{"compound": "AcBi3S6", "space_group": "P2_1/m", "method": "r²SCAN+rVV10 with HSE06 band edges", "p-type pinning energy E_pin(p) − E_VBM [eV]": 0.71, "n-type Fermi-level limit below the conduction band edge [eV]": 0.24}